DFT results

At the PBE+D4 level, a S dopant on an As site (S_As) in indium arsenide [I-4m2] (25% S doping, -1% biaxial strain in the (001) plane) shows a calculated electronic gap between occupied and empty levels of 0.000 eV.
According to PBE, a Sb dopant on an As site (Sb_As) (next to 2 Hf and 4 Mo) in HfMoAs2 [Imm2] (1 out of 18) (remark: doubtful: the average over energy may be far from the value at the Fermi level itself, and can even change the other way) has a density of states within about 0.4 eV of the Fermi energy of 0.276 states/eV per atom.
According to PW91, TaTiSi2(100) [Cmmm] (slab thickness = 8.9 Å) (remark: doubtful: it includes the strain energy of another functional's geometry) has a surface energy of 1.9 J/m2.
At the r2SCAN0 level, a neutral Te vacancy (site 1 of 9) in Bi2Sb4Te9 [P1] (30-atom cell) shows a calculated largest gap near EF of 1.378 eV and a calculated electronic gap between occupied and empty levels of 1.378 eV.
At the PBEsol level, Si2CGe [Cm] shows a density of states within about 0.4 eV of the Fermi energy of 0.129 states/eV per atom.
According to PBE+D3(BJ), an isolated sheet of 1T-platinum diselenide [P-3m1] (3 monolayers) has a vacuum work function of 4.7 eV.
At the PBEsol level, a (0001) film of TaGe2 (about 11 Å thick, with As for the outermost Ge) shows a vacuum work function of 4.4 eV.
According to PBEsol, TiP-type hafnium phosphide(11-20) (slab thickness = 3.6 Å) has a calculated bandgap energy of 0.0 eV.